First-principles data

Q: What does scalar-relativistic r2SCAN give for an isolated pair of neutral Ga and Ta atoms (lowest electronic state found, classical scattering by the repulsive part of the potential, Ta striking Ga at rest, by laboratory energy) (remark: not checked against measurements)?
A: The nuclear stopping cross section at 360 eV is 645 eV Å², the nuclear stopping cross section at 1079 eV is 1240 eV Å², the nuclear stopping cross section at 3595 eV is 2350 eV Å² and the nuclear stopping cross section at 10786 eV is 3980 eV Å².

Q: What does scalar-relativistic r2SCAN give for an isolated B⁰–Ti⁰ atom pair (lowest state found, repulsive part of V(R), classical collision of moving Ti with stationary B, lab-frame projectile energy) (remark: not checked against measurements)?
A: The nuclear stopping cross section at 543 eV is 300 eV Å², the nuclear stopping cross section at 1628 eV is 498 eV Å², the nuclear stopping cross section at 5428 eV is 683 eV Å² and the nuclear stopping cross section at 16284 eV is 797 eV Å².

Task: estimate the scalar-relativistic r2SCAN result for an isolated P⁰–K⁰ atom pair (lowest state found, repulsive part of V(R), classical collision of moving P with stationary K, lab-frame projectile energy) (remark: not checked against measurements).
Answer: nuclear stopping cross section at 179 eV 298 eV Å², nuclear stopping cross section at 538 eV 505 eV Å², nuclear stopping cross section at 1792 eV 720 eV Å² and nuclear stopping cross section at 5377 eV 931 eV Å²

Task: estimate the scalar-relativistic r2SCAN result for an isolated As⁰–Os⁰ atom pair (lowest state found, repulsive part of V(R), classical collision of moving Os with stationary As, lab-frame projectile energy) (remark: not checked against measurements).
Answer: nuclear stopping cross section at 354 eV 669 eV Å², nuclear stopping cross section at 1062 eV 1310 eV Å², nuclear stopping cross section at 3539 eV 2470 eV Å² and nuclear stopping cross section at 10617 eV 4160 eV Å²

Q: What does scalar-relativistic r2SCAN give for an isolated Sc⁰–Ag⁰ atom pair (lowest state found, repulsive part of V(R), classical collision of moving Sc with stationary Ag, lab-frame projectile energy) (remark: not checked against measurements)?
A: The nuclear stopping cross section at 142 eV is 237 eV Å², the nuclear stopping cross section at 425 eV is 439 eV Å², the nuclear stopping cross section at 1417 eV is 806 eV Å² and the nuclear stopping cross section at 4250 eV is 1230 eV Å².

Q: What does scalar-relativistic r2SCAN give for an isolated Be⁰–In⁰ atom pair (lowest state found, repulsive part of V(R), classical collision of moving Be with stationary In, lab-frame projectile energy) (remark: not checked against measurements)?
A: The nuclear stopping cross section at 108 eV is 35.2 eV Å², the nuclear stopping cross section at 324 eV is 58.1 eV Å², the nuclear stopping cross section at 1078 eV is 84.3 eV Å² and the nuclear stopping cross section at 3235 eV is 105 eV Å².

Task: estimate the scalar-relativistic r2SCAN result for an isolated As⁰–Pd⁰ atom pair (lowest state found, repulsive part of V(R), classical collision of moving Pd with stationary As, lab-frame projectile energy) (remark: not checked against measurements).
Answer: nuclear stopping cross section at 242 eV 514 eV Å², nuclear stopping cross section at 726 eV 1010 eV Å², nuclear stopping cross section at 2420 eV 1850 eV Å² and nuclear stopping cross section at 7261 eV 2930 eV Å²

Task: estimate the scalar-relativistic r2SCAN result for an isolated Sn⁰–La⁰ atom pair (lowest state found, repulsive part of V(R), classical collision of moving La with stationary Sn, lab-frame projectile energy) (remark: not checked against measurements).
Answer: nuclear stopping cross section at 217 eV 653 eV Å², nuclear stopping cross section at 651 eV 1220 eV Å², nuclear stopping cross section at 2170 eV 2270 eV Å² and nuclear stopping cross section at 6510 eV 3650 eV Å²

Q: What does scalar-relativistic r2SCAN give for an isolated Cr⁰–Ga⁰ atom pair (lowest state found, repulsive part of V(R), classical collision of moving Ga with stationary Cr, lab-frame projectile energy) (remark: not checked against measurements)?
A: The nuclear stopping cross section at 234 eV is 412 eV Å², the nuclear stopping cross section at 702 eV is 743 eV Å², the nuclear stopping cross section at 2341 eV is 1260 eV Å² and the nuclear stopping cross section at 7023 eV is 1960 eV Å².

Task: estimate the scalar-relativistic r2SCAN result for an isolated K⁰–Hg⁰ atom pair (lowest state found, repulsive part of V(R), classical collision of moving K with stationary Hg, lab-frame projectile energy) (remark: not checked against measurements).
Answer: nuclear stopping cross section at 119 eV 152 eV Å², nuclear stopping cross section at 358 eV 278 eV Å², nuclear stopping cross section at 1195 eV 505 eV Å² and nuclear stopping cross section at 3585 eV 787 eV Å²

Task: estimate the scalar-relativistic r2SCAN result for an isolated La⁰–Os⁰ atom pair (lowest state found, repulsive part of V(R), classical collision of moving La with stationary Os, lab-frame projectile energy) (remark: not checked against measurements).
Answer: nuclear stopping cross section at 173 eV 449 eV Å², nuclear stopping cross section at 519 eV 935 eV Å², nuclear stopping cross section at 1730 eV 1870 eV Å² and nuclear stopping cross section at 5191 eV 3170 eV Å²

Q: What does scalar-relativistic r2SCAN give for an isolated P⁰–Tc⁰ atom pair (lowest state found, repulsive part of V(R), classical collision of moving Tc with stationary P, lab-frame projectile energy) (remark: not checked against measurements)?
A: The nuclear stopping cross section at 416 eV is 561 eV Å², the nuclear stopping cross section at 1248 eV is 1050 eV Å², the nuclear stopping cross section at 4161 eV is 1750 eV Å² and the nuclear stopping cross section at 12483 eV is 2530 eV Å².

Task: estimate the scalar-relativistic r2SCAN result for an isolated pair of neutral Ti and Sb atoms (lowest electronic state found, classical scattering by the repulsive part of the potential, Ti striking Sb at rest, by laboratory energy) (remark: not checked against measurements).
Answer: nuclear stopping cross section at 139 eV 264 eV Å², nuclear stopping cross section at 418 eV 478 eV Å², nuclear stopping cross section at 1393 eV 818 eV Å² and nuclear stopping cross section at 4179 eV 1260 eV Å²

Q: What does scalar-relativistic r2SCAN give for an isolated Ti⁰–Pb⁰ atom pair (lowest state found, repulsive part of V(R), classical collision of moving Pb with stationary Ti, lab-frame projectile energy) (remark: not checked against measurements)?
A: The nuclear stopping cross section at 533 eV is 805 eV Å², the nuclear stopping cross section at 1599 eV is 1480 eV Å², the nuclear stopping cross section at 5329 eV is 2650 eV Å² and the nuclear stopping cross section at 15986 eV is 4240 eV Å².

Q: What does scalar-relativistic r2SCAN give for an isolated Be⁰–Ag⁰ atom pair (lowest state found, repulsive part of V(R), classical collision of moving Be with stationary Ag, lab-frame projectile energy) (remark: not checked against measurements)?
A: The nuclear stopping cross section at 108 eV is 35.0 eV Å², the nuclear stopping cross section at 325 eV is 58.4 eV Å², the nuclear stopping cross section at 1084 eV is 85.5 eV Å² and the nuclear stopping cross section at 3251 eV is 108 eV Å².

Q: What does scalar-relativistic r2SCAN give for an isolated Zr⁰–Ru⁰ atom pair (lowest state found, repulsive part of V(R), classical collision of moving Ru with stationary Zr, lab-frame projectile energy) (remark: not checked against measurements)?
A: The nuclear stopping cross section at 211 eV is 458 eV Å², the nuclear stopping cross section at 632 eV is 935 eV Å², the nuclear stopping cross section at 2108 eV is 1830 eV Å² and the nuclear stopping cross section at 6324 eV is 2890 eV Å².

Q: What does scalar-relativistic r2SCAN give for an isolated pair of neutral Ga atoms (lowest electronic state found, classical scattering by the repulsive part of the potential, Ga striking Ga at rest, by laboratory energy) (remark: not checked against measurements)?
A: The nuclear stopping cross section at 200 eV is 365 eV Å², the nuclear stopping cross section at 600 eV is 699 eV Å², the nuclear stopping cross section at 2000 eV is 1270 eV Å² and the nuclear stopping cross section at 6000 eV is 1940 eV Å².

Q: What does scalar-relativistic r2SCAN give for an isolated Be⁰–Hf⁰ atom pair (lowest state found, repulsive part of V(R), classical collision of moving Be with stationary Hf, lab-frame projectile energy) (remark: not checked against measurements)?
A: The nuclear stopping cross section at 105 eV is 22.5 eV Å², the nuclear stopping cross section at 315 eV is 37.8 eV Å², the nuclear stopping cross section at 1050 eV is 58.6 eV Å² and the nuclear stopping cross section at 3151 eV is 77.6 eV Å².

Task: estimate the scalar-relativistic r2SCAN result for an isolated pair of neutral Rb and Tl atoms (lowest electronic state found, classical scattering by the repulsive part of the potential, Tl striking Rb at rest, by laboratory energy) (remark: not checked against measurements).
Answer: nuclear stopping cross section at 339 eV 786 eV Å², nuclear stopping cross section at 1017 eV 1480 eV Å², nuclear stopping cross section at 3391 eV 2810 eV Å² and nuclear stopping cross section at 10174 eV 4610 eV Å²

Q: What does scalar-relativistic r2SCAN give for an isolated Ti⁰–Br⁰ atom pair (lowest state found, repulsive part of V(R), classical collision of moving Br with stationary Ti, lab-frame projectile energy) (remark: not checked against measurements)?
A: The nuclear stopping cross section at 267 eV is 504 eV Å², the nuclear stopping cross section at 801 eV is 911 eV Å², the nuclear stopping cross section at 2669 eV is 1510 eV Å² and the nuclear stopping cross section at 8008 eV is 2230 eV Å².

Q: What does scalar-relativistic r2SCAN give for an isolated Rb⁰–Cd⁰ atom pair (lowest state found, repulsive part of V(R), classical collision of moving Rb with stationary Cd, lab-frame projectile energy) (remark: not checked against measurements)?
A: The nuclear stopping cross section at 176 eV is 434 eV Å², the nuclear stopping cross section at 528 eV is 812 eV Å², the nuclear stopping cross section at 1760 eV is 1530 eV Å² and the nuclear stopping cross section at 5281 eV is 2390 eV Å².

Q: What does scalar-relativistic r2SCAN give for an isolated Al⁰–Sr⁰ atom pair (lowest state found, repulsive part of V(R), classical collision of moving Al with stationary Sr, lab-frame projectile energy) (remark: not checked against measurements)?
A: The nuclear stopping cross section at 131 eV is 186 eV Å², the nuclear stopping cross section at 392 eV is 304 eV Å², the nuclear stopping cross section at 1308 eV is 483 eV Å² and the nuclear stopping cross section at 3924 eV is 669 eV Å².

Task: estimate the scalar-relativistic r2SCAN result for an isolated pair of neutral Be and Ar atoms (lowest electronic state found, classical scattering by the repulsive part of the potential, Be striking Ar at rest, by laboratory energy) (remark: not checked against measurements).
Answer: nuclear stopping cross section at 123 eV 72.7 eV Å², nuclear stopping cross section at 368 eV 98.6 eV Å², nuclear stopping cross section at 1226 eV 125 eV Å² and nuclear stopping cross section at 3677 eV 129 eV Å²

Task: estimate the scalar-relativistic r2SCAN result for an isolated Ga⁰–Lu⁰ atom pair (lowest state found, repulsive part of V(R), classical collision of moving Lu with stationary Ga, lab-frame projectile energy) (remark: not checked against measurements).
Answer: nuclear stopping cross section at 351 eV 636 eV Å², nuclear stopping cross section at 1053 eV 1210 eV Å², nuclear stopping cross section at 3509 eV 2300 eV Å² and nuclear stopping cross section at 10528 eV 3890 eV Å²